HgPb2SnTe4 [P2/m] by MS-B86bl → DOS within ~0.2 eV of EF 0.265 states/eV per atom
MgLa2Zn3Al4 [P-4m2] by DFT (PBEsol) → DOS within ~0.2 eV of EF 0.303 states/eV per atom, Voigt–Reuss–Hill shear modulus 47.77 GPa, E_VRH 117.4 GPa, single-crystal elastic constant C11 124.0 GPa, single-crystal elastic constant C12 36.53 GPa, single-crystal elastic constant C13 54.07 GPa
AsGaIn2P2 [Immm], at 10 GPa by DFT (PBEsol) → DOS within ~0.2 eV of EF 0.453 states/eV per atom
Au2CoNb [P4/mmm], on the lattice of NbIr2Co by DFT (PBEsol) → DOS within ~0.2 eV of EF 1.591 states/eV per atom, ⟨vF⟩ 2.043 10⁵ m/s, largest on-site spin moment 0.000 Bohr magnetons
Au5CaSi2 [Immm], +0.5% uniaxial strain along [010] by r2SCAN+SOC → DOS within ~0.2 eV of EF 0.301 states/eV per atom
Hf2NbTe6 [C2/m] by rev-vdW-DF2 → DOS within ~0.2 eV of EF 0.532 states/eV per atom
germanium monosulfide (GeS) [Imma], at 3 GPa by PBEsol+D3(BJ)+SOC → DOS within ~0.2 eV of EF 0.044 states/eV per atom
Co2HfRu2Sc2Ti [P4mm], +3.38% shear strain between [001] and [110] by MGGAC → DOS within ~0.2 eV of EF 0.386 states/eV per atom, spin polarization ratio near the Fermi energy 38.63 %, largest on-site spin moment 1.307 Bohr magnetons
Ge2RuSn3Y3 [P-62m], +0.75% uniaxial strain along [1-100] by DFT (PBEsol) → DOS within ~0.2 eV of EF 0.529 states/eV per atom, strain energy per atom -0.443 meV per atom, stress along the uniaxial loading direction (positive for tension) -0.547 GPa
Y3NiIn5 [P-62m] by WC → DOS within ~0.2 eV of EF 0.356 states/eV per atom
NbSSe5Ti2 [P3m1], +1% biaxial strain in the (0001) plane by vdW-DF → DOS within ~0.2 eV of EF 0.431 states/eV per atom
AlCu5 [P2/m] by HSE06 hybrid DFT → DOS within ~0.2 eV of EF 0.239 states/eV per atom
HgMgPt3Si [R3m] by r2SCAN meta-GGA → DOS within ~0.2 eV of EF 0.177 states/eV per atom
CMo2P2Sr2 [C2/m], -1% biaxial strain in the (100) plane by r2SCAN meta-GGA → DOS within ~0.2 eV of EF 0.625 states/eV per atom, strain energy per atom 1.654 meV per atom, direction-averaged in-plane stress σip (positive for tension) -1.261 GPa
CrB-type zirconium monosilicide, +2.25% uniaxial strain along [100] by HSE06 hybrid DFT → DOS within ~0.2 eV of EF 0.228 states/eV per atom, ⟨vF⟩ 5.393 10⁵ m/s, strain energy per atom 4.586 meV per atom, stress along the uniaxial loading direction (positive for tension) 3.883 GPa
FeNiSe [P-3m1] by LDA (VWN) → DOS within ~0.2 eV of EF 0.799 states/eV per atom, spin polarization ratio near the Fermi energy -16.55 %, largest on-site spin moment 2.485 Bohr magnetons
Fe3Pd [Immm] by WC → DOS within ~0.2 eV of EF 0.760 states/eV per atom, ⟨vF⟩ 3.468 10⁵ m/s, spin polarization ratio near the Fermi energy -63.15 %, largest on-site spin moment 2.765 Bohr magnetons
AlBiSe [Cmc21] by OFR2 → DOS within ~0.2 eV of EF 0.162 states/eV per atom
BaNb2O6Sr [P4/mmm] by LAK → DOS within ~0.2 eV of EF 0.265 states/eV per atom
Au5Cr [Cmmm], -2.4% uniaxial strain along [010] by r2SCAN meta-GGA → DOS within ~0.2 eV of EF 0.308 states/eV per atom, spin polarization ratio near the Fermi energy -6.81 %, largest on-site spin moment 3.901 Bohr magnetons
Ge3Mo2Si3Ti [C2] by HSE06 hybrid DFT → DOS within ~0.2 eV of EF 0.181 states/eV per atom
PtNi2CuTi4 [P4mm] by HSE06 hybrid DFT → DOS within ~0.2 eV of EF 0.704 states/eV per atom, single-crystal elastic constant C11 158.5 GPa, single-crystal elastic constant C12 164.2 GPa, single-crystal elastic constant C13 151.2 GPa, single-crystal elastic constant C33 234.4 GPa, single-crystal elastic constant C44 44.01 GPa
CrNi3S2Se2 [Cmm2] by DFT (PBEsol) → DOS within ~0.2 eV of EF 1.018 states/eV per atom
Zr4GaSiC2 [P-6m2] by r2SCAN-L → DOS within ~0.2 eV of EF 0.369 states/eV per atom
Hf4Pt3Ti [Cmmm], on the lattice of Ta4TiPt3 by GAM → DOS within ~0.2 eV of EF 0.880 states/eV per atom
Al8Mo [I4/mmm] by HSE06 hybrid DFT → DOS within ~0.2 eV of EF 0.427 states/eV per atom
Cu3Se2 [R32] by r2SCAN meta-GGA → DOS within ~0.2 eV of EF 0.858 states/eV per atom
Ni7Zn [Fm-3m] by DFT (PBEsol) → DOS within ~0.2 eV of EF 1.256 states/eV per atom, spin polarization ratio near the Fermi energy -64.03 %, Voigt–Reuss–Hill shear modulus 96.00 GPa, E_VRH 250.7 GPa, single-crystal elastic constant C11 288.6 GPa, single-crystal elastic constant C12 178.5 GPa
B4Nb [Immm] by HSE06 hybrid DFT → DOS within ~0.2 eV of EF 0.240 states/eV per atom, Voigt–Reuss–Hill shear modulus 210.6 GPa, E_VRH 497.1 GPa, ν (Hill average) 0.180, isotropic aggregate VP 10.36 km s⁻¹, transverse sound velocity vt of the polycrystalline aggregate 6.472 km s⁻¹
F5In2Pd [P4/mmm], +2% biaxial strain in the (001) plane by r2SCAN meta-GGA → DOS within ~0.2 eV of EF 0.064 states/eV per atom, strain energy per atom 0.782 meV per atom, direction-averaged in-plane stress σip (positive for tension) 0.787 GPa
Ni4ScZn [F-43m], +1.5% biaxial strain in the (001) plane, other dimensions held by DFT (PBEsol) → DOS within ~0.2 eV of EF 0.667 states/eV per atom, strain energy per atom 6.403 meV per atom, direction-averaged in-plane stress σip (positive for tension) 5.321 GPa
As2GaNi7 [I4/mmm], +2% biaxial strain in the (001) plane by mBEEF → DOS within ~0.2 eV of EF 0.498 states/eV per atom